potassium hexachloromanganate(IV) (K2MnCl6) [Fm-3m], F substituting for Cl (F_{Cl}), 1 in 24; DFT-r2SCAN (remark: doubtful: two programs disagree under PBEsol); highest spin moment of any atom 3.061 μ_B
sodium manganese tin bromide (Na2MnSnBr6) [R3]; DFT-PBEsol; highest spin moment of any atom 4.438 μ_B
magnesium copper oxide (Mg4CuO5) [I4/mmm], (110) surface, 6.3 Å film; DFT-HSE06; highest spin moment of any atom 0.778 μ_B
NpOSe [P4/nmm]; DFT-PBEsol; highest spin moment of any atom 3.183 μ_B
Fr2MoOCl5 [I4mm], (100) surface, 7.3 Å film; PBEsol+SOC; highest spin moment of any atom 0.801 μ_B; maximum magnitude of the site-projected orbital moment 0.026 μ_B
intermetallic ZrTiSn [I4/mmm]; GAM (remark: doubtful); highest spin moment of any atom 0.000 μ_B
NaLi2CrO4 [I-42m]; AM05; highest spin moment of any atom 0.887 μ_B
sodium neodymium selenide (NaNdSe2) [R-3m], (11-20) surface, 6.3 Å film; DFT-PBEsol; highest spin moment of any atom 3.190 μ_B
nickel trifluoride (NiF3) [R-3], (11-20) surface, 7.2 Å film; DFT-HSE06; highest spin moment of any atom 0.952 μ_B
CaLa2RuO6 [P21/c]; optB88-vdW; highest spin moment of any atom 1.375 μ_B
gold cobalt oxide (AuCoO2) [R-3m], (11-20) surface, 7.2 Å film; HISS; highest spin moment of any atom 2.987 μ_B
lanthanum iron aluminum oxide (LaFeAl2O6) [R3]; TASK (remark: not the ground state); highest spin moment of any atom 4.189 μ_B
sodium uranium iodide (Na2UI6) [R-3], two-dimensional crystal, 2 layers; rVV10; highest spin moment of any atom 2.055 μ_B
Fe2Nb2O7 [C2/m], (110) surface, 10.0 Å film; PBEsol+U; highest spin moment of any atom 3.707 μ_B
sodium molybdenum fluoride (Na2MoF6) [P-31m]; AM05; highest spin moment of any atom 1.693 μ_B
barium magnesium copper antimonide (Ba3Mg2Cu2Sb4) [P-3m1], neutral vacant Ba site (Va_{Ba}) (9-fold site), 44-atom cell; DFT (LDA); highest spin moment of any atom 0.002 μ_B
IGZO (InGaZnO4) [R3m], Li substituting for In (Li_{In}), 1 in 4; DFT-PBEsol (remark: doubtful: this method may have relaxed the cell to another structure than the given one); highest spin moment of any atom 0.268 μ_B
strontium molybdenum fluoride (SrMoF6) [C2]; DFT-PBEsol; highest spin moment of any atom 1.680 μ_B
iron(II) niobate (FeNb2O6) [C2/m], (010) surface, 3.7 Å film; r²SCAN+rVV10; highest spin moment of any atom 3.435 μ_B
CuAuO2 [P63/mmc]; HISS; highest spin moment of any atom 1.043 μ_B
cesium hexachlororuthenate(IV) (Cs2RuCl6) [Fm-3m], (110) surface, 10.7 Å film; r²SCAN+D3(BJ); highest spin moment of any atom 1.460 μ_B
Nb3VAs4Te4 [C2]; DFT-HSE06; highest spin moment of any atom 2.259 μ_B
NaNdTiO4 [P4/nmm]; TASK; highest spin moment of any atom 2.880 μ_B
strontium calcium iron oxide (Sr3CaFe4O12) [P4/mmm]; HSE12s; highest spin moment of any atom 3.845 μ_B